r²SCAN run on TiN [Fm-3m], C trapped at a vacancy of Ti, C next to 1 N, host N displaced off the lattice sites finished: shortest carbon-nitrogen distance = 1.30 angstrom, d(C–V_N) with the vacancy at the nearest ideal N site = 0.34 angstrom, off-centre distance of C from the nearest Ti vacancy site = 2.5 angstrom